Simulation summary

Q: What does r2SCAN+U+rVV10 give for Tl2VCl6 (I4/mmm)?
A: The in-plane (ab) electron effective mass is 2.4 mₑ and the effective electron mass in the c direction is 2.1 mₑ.

Q: What does r2SCAN give for Na2BiF6 (P42/mnm)?
A: The in-plane (ab) electron effective mass is 7.2 mₑ and the effective electron mass in the c direction is 5.2 mₑ.

Q: What does r2SCAN give for RbCl2F8 (C2/m)?
A: The electron m* (∥ a) is 39 mₑ and the electron effective mass me* along the b direction is 43 mₑ.

Task: estimate the r2SCAN+U result for BaLa3Ti4O12 (P1).
Answer: effective electron mass at 3° to the [1−10] direction 1.2 mₑ, effective electron mass at 4° to the [110] direction 1.6 mₑ and effective mass of electrons at an angle of 2° to the crystallographic c axis 14 mₑ